Computed values

Within binary-encounter-Bethe (BEB) theory on Hartree-Fock orbitals with an ωB97M-V threshold, gaseous ZnMe(NHMe) (name: methyl(methylamido)zinc) (remark: not checked against measurements) is found to have a σ_max (total electron-impact ionization) of 11.3 Å² and an E(σ_max) for electron-impact ionization of 78 eV. gaseous WO(OH)2 (name: dihydroxooxotungsten) was studied in binary-encounter-Bethe (BEB) theory on Hartree-Fock orbitals with an ωB97M-V threshold (remark: not checked against measurements; Hartree-Fock's electronic state may differ from DFT's), where its σ_max (total electron-impact ionization) equals 9.29 Å² and its E(σ_max) for electron-impact ionization equals 88 eV. gaseous Bi(OMe)2 (name: dimethoxobismuth) was studied in binary-encounter-Bethe (BEB) theory on Hartree-Fock orbitals with an ωB97M-V threshold (remark: not checked against measurements), where its σ_max (total electron-impact ionization) equals 12.9 Å² and its E(σ_max) for electron-impact ionization equals 76 eV. gaseous ScCl3(NHMe2) (name: trichloro(dimethylamine)scandium) was studied in binary-encounter-Bethe (BEB) theory on Hartree-Fock orbitals with an ωB97M-V threshold (remark: not checked against measurements; Hartree-Fock's electronic state may differ from DFT's), where its σ_max (total electron-impact ionization) equals 19.6 Å² and its E(σ_max) for electron-impact ionization equals 74 eV. Within binary-encounter-Bethe (BEB) theory on Hartree-Fock orbitals with an ωB97M-V threshold, gaseous MoCpMe(CO) (name: carbonyl(cyclopentadienyl)(methyl)molybdenum) (remark: not checked against measurements; Hartree-Fock's electronic state may differ from DFT's; a ground state's spin is unsure) is found to have a σ_max (total electron-impact ionization) of 21.1 Å² and an E(σ_max) for electron-impact ionization of 76 eV. gaseous Al(MeCp) (name: (methylcyclopentadienyl)aluminium) was studied in binary-encounter-Bethe (BEB) theory on Hartree-Fock orbitals with an ωB97M-V threshold (remark: not checked against measurements), where its σ_max (total electron-impact ionization) equals 16.8 Å² and its E(σ_max) for electron-impact ionization equals 66 eV. gaseous GeH3 (name: germyl radical) was studied in binary-encounter-Bethe (BEB) theory on Hartree-Fock orbitals with an ωB97M-V threshold, where its σ_max (total electron-impact ionization) equals 5.07 Å². Within binary-encounter-Bethe (BEB) theory on Hartree-Fock orbitals with an ωB97M-V threshold, gaseous HfF4(AsH3) (name: (arsine)tetrafluorohafnium) (remark: not checked against measurements; Hartree-Fock's electronic state may differ from DFT's) is found to have a σ_max (total electron-impact ionization) of 11.0 Å² and an E(σ_max) for electron-impact ionization of 98 eV.